Calculated properties

Compound  Case  Functional  Remark  Result
GeH4 adsorbed on Si(100)-(2×1), with one F on each dimer atom  coverage 0.85 per nm², intact  r²SCAN+rVV10  -  E_def(surface) 0.02 eV; ΔE_def of the adsorbate 0.00 eV; interaction energy of the deformed adsorbate and surface -0.26 eV; non-local dispersion part of the adsorption energy -0.16 eV; adsorption ΔZPE 0.04 eV; highest harmonic vibrational frequency of the adsorbate 2189 cm-1
MgCp2 adsorbed on a free monolayer of MoS2, with one top S in 16 missing  coverage 0.72 per nm², intact  r²SCAN+rVV10  -  E_def(surface) 0.00 eV; ΔE_def of the adsorbate 0.00 eV; interaction energy of the deformed adsorbate and surface -0.55 eV; non-local dispersion part of the adsorption energy -0.44 eV
SiMe3(NMe2) adsorbed on β-Si3N4(0001) with 6.0 OH and 6.0 NH per nm²  coverage 0.67 per nm², intact  r²SCAN+rVV10  the surface is metastable, as it has a lower form  E_def(surface) 0.37 eV; ΔE_def of the adsorbate 0.06 eV; interaction energy of the deformed adsorbate and surface -1.37 eV; non-local dispersion part of the adsorption energy -0.38 eV
PhSH adsorbed on hydroxylated α-Al2O3(0001), with 15.3 bridging OH per nm²  coverage 0.73 per nm², intact  r²SCAN+rVV10  -  E_def(surface) 0.05 eV; ΔE_def of the adsorbate 0.05 eV; interaction energy of the deformed adsorbate and surface -0.87 eV; non-local dispersion part of the adsorption energy -0.41 eV
BuSH adsorbed on TiN(111), with a full layer of O in the places of the next N  coverage 1.08 per nm², intact  r²SCAN+rVV10  an idealized termination  E_def(surface) 0.60 eV; ΔE_def of the adsorbate 0.04 eV; interaction energy of the deformed adsorbate and surface -1.25 eV; non-local dispersion part of the adsorption energy -0.43 eV
Ti(OiPr)4 adsorbed on bare bixbyite In2O3(111)  coverage 0.56 per nm², intact  r²SCAN+rVV10  -  E_def(surface) 0.31 eV; ΔE_def of the adsorbate 0.99 eV; interaction energy of the deformed adsorbate and surface -4.48 eV; non-local dispersion part of the adsorption energy -1.03 eV
SiH3(NEt2) adsorbed on bare anatase TiO2(101)  coverage 0.86 per nm², intact  r²SCAN+rVV10  -  E_def(surface) 0.29 eV; ΔE_def of the adsorbate 0.37 eV; interaction energy of the deformed adsorbate and surface -1.68 eV; non-local dispersion part of the adsorption energy -0.51 eV
PhSH adsorbed on Ru(0001), with a full layer of H in fcc hollows  coverage 0.99 per nm², intact  r²SCAN+rVV10  -  E_def(surface) 0.01 eV; ΔE_def of the adsorbate 0.00 eV; interaction energy of the deformed adsorbate and surface -0.78 eV; non-local dispersion part of the adsorption energy -0.55 eV
AlMe3 adsorbed on fluorinated monoclinic HfO2(001), with 7.6 bridging F per nm²  coverage 0.95 per nm², intact  r²SCAN+rVV10  one of several forms of this termination; the surface is metastable, as it has a lower form  E_def(surface) 0.59 eV; ΔE_def of the adsorbate 0.98 eV; interaction energy of the deformed adsorbate and surface -3.34 eV; non-local dispersion part of the adsorption energy -0.41 eV
dicobalt hexacarbonyl tert-butylacetylene adsorbed on bare W(110)  coverage 0.67 per nm², intact  r²SCAN+rVV10  partly dissociated, with a bond stretched by over 18%  E_def(surface) 1.11 eV; ΔE_def of the adsorbate 11.12 eV; interaction energy of the deformed adsorbate and surface -20.77 eV; non-local dispersion part of the adsorption energy -1.67 eV
SiH4 on clean InAs(110)  coverage 0.64 per nm², intact  r²SCAN+rVV10  -  E_def(surface) 0.01 eV; ΔE_def of the adsorbate 0.01 eV; interaction energy of the deformed adsorbate and surface -0.35 eV; non-local dispersion part of the adsorption energy -0.15 eV; adsorption ΔZPE 0.03 eV; highest harmonic vibrational frequency of the adsorbate 2254 cm-1
tris(N,N'-diisopropylformamidinato)yttrium adsorbed on α-cristobalite SiO2(101) with 4.9 single silanols per nm²  coverage 0.61 per nm², intact  r²SCAN+rVV10  -  E_def(surface) 0.21 eV; ΔE_def of the adsorbate 0.35 eV; interaction energy of the deformed adsorbate and surface -1.72 eV; non-local dispersion part of the adsorption energy -0.85 eV
O2 adsorbed on freestanding graphene  coverage 0.77 per nm², intact  r²SCAN+rVV10  -  E_def(surface) 0.00 eV; ΔE_def of the adsorbate 0.00 eV; interaction energy of the deformed adsorbate and surface -0.12 eV; non-local dispersion part of the adsorption energy -0.08 eV; adsorption ΔZPE 0.01 eV; highest harmonic vibrational frequency of the adsorbate 1598 cm-1
trimethylchlorosilane adsorbed on clean InP(110)  coverage 0.68 per nm², intact  r²SCAN+rVV10  -  E_def(surface) 0.04 eV; ΔE_def of the adsorbate 0.06 eV; interaction energy of the deformed adsorbate and surface -0.78 eV; non-local dispersion part of the adsorption energy -0.33 eV
ZrCl4 on an otherwise clean Ta(110) surface  coverage 0.81 per nm², intact  r²SCAN+rVV10  partly dissociated, with a bond stretched by over 18%  E_def(surface) 0.89 eV; ΔE_def of the adsorbate 5.81 eV; interaction energy of the deformed adsorbate and surface -10.70 eV; non-local dispersion part of the adsorption energy -0.85 eV; adsorption ΔZPE 0.02 eV; highest harmonic vibrational frequency of the adsorbate 244 cm-1
H2O on Ge(111) whose top Ge atoms each carry one H  coverage 0.80 per nm², intact  r²SCAN+rVV10  -  E_def(surface) 0.02 eV; ΔE_def of the adsorbate 0.00 eV; interaction energy of the deformed adsorbate and surface -0.15 eV; non-local dispersion part of the adsorption energy -0.08 eV; adsorption ΔZPE 0.03 eV; highest harmonic vibrational frequency of the adsorbate 3884 cm-1
Ta(NMe2)5 adsorbed on bare AlN(10-10)  coverage 0.59 per nm², intact  r²SCAN+rVV10  partly dissociated, with a bond stretched by over 18%; at best metastable, as a reacted form is lower in r2SCAN+rVV10  E_def(surface) 1.10 eV; ΔE_def of the adsorbate 5.38 eV; interaction energy of the deformed adsorbate and surface -9.70 eV; non-local dispersion part of the adsorption energy -1.15 eV
NH2 on an unsupported h-BN monolayer  coverage 0.74 per nm², intact  r²SCAN+rVV10  -  E_def(surface) 0.00 eV; ΔE_def of the adsorbate 0.00 eV; interaction energy of the deformed adsorbate and surface -0.16 eV; non-local dispersion part of the adsorption energy -0.08 eV; adsorption ΔZPE 0.05 eV; highest harmonic vibrational frequency of the adsorbate 3446 cm-1
adsorption structure of SiCl4 on bare, non-hydroxylated β-Mo2N(001)  coverage 0.69 per nm², intact  r²SCAN+rVV10  partly dissociated, with a bond stretched by over 18%; the surface is metastable, as it has a lower form; at best metastable, as a reacted form is lower in r2SCAN+rVV10  E_def(surface) 0.49 eV; ΔE_def of the adsorbate 5.06 eV; interaction energy of the deformed adsorbate and surface -7.85 eV; non-local dispersion part of the adsorption energy -0.62 eV; adsorption ΔZPE -0.02 eV; highest harmonic vibrational frequency of the adsorbate 522 cm-1
H2S adsorbed on GaN(0001), F-terminated at θ = 3/4 with respect to top Ga  coverage 0.95 per nm², intact  r²SCAN+rVV10  the slab has an unscreened polarization field; a bond of the surface opens  E_def(surface) 0.81 eV; ΔE_def of the adsorbate 0.02 eV; interaction energy of the deformed adsorbate and surface -2.42 eV; non-local dispersion part of the adsorption energy -0.18 eV; adsorption ΔZPE 0.10 eV; highest harmonic vibrational frequency of the adsorbate 2591 cm-1
RuO4/a-Si2N2O (surface groups per nm²: 1.7 NH2, 3.4 OH, 3.4 NH)  coverage 0.85 per nm², intact  r²SCAN+rVV10  the gap nearly closes, so it's sensitive to the cell and method; one small patch, and a learned potential made the glass; the surface is metastable, as it has a lower form; at best metastable, as a reacted form is lower in r2SCAN+rVV10  E_def(surface) 0.01 eV; ΔE_def of the adsorbate 0.01 eV; interaction energy of the deformed adsorbate and surface -0.59 eV; non-local dispersion part of the adsorption energy -0.29 eV; adsorption ΔZPE 0.01 eV; highest harmonic vibrational frequency of the adsorbate 979 cm-1
SiH3(NMe2) adsorbed on bare rutile SnO2(110)  coverage 0.78 per nm², intact  r²SCAN+rVV10  at best metastable, as a reacted form is lower in r2SCAN+rVV10  E_def(surface) 0.78 eV; ΔE_def of the adsorbate 2.06 eV; interaction energy of the deformed adsorbate and surface -4.80 eV; non-local dispersion part of the adsorption energy -0.53 eV
SiH3(NMe2) adsorbed on bare In0.5Ga0.5As(110)  coverage 0.69 per nm², intact  r²SCAN+rVV10  the alloy is an ordered stand-in  E_def(surface) 0.13 eV; ΔE_def of the adsorbate 0.19 eV; interaction energy of the deformed adsorbate and surface -1.34 eV; non-local dispersion part of the adsorption energy -0.37 eV
ruthenocene on clean Cu(100)  coverage 0.99 per nm², intact  r²SCAN+rVV10  -  E_def(surface) 0.01 eV; ΔE_def of the adsorbate 0.01 eV; interaction energy of the deformed adsorbate and surface -0.92 eV; non-local dispersion part of the adsorption energy -0.53 eV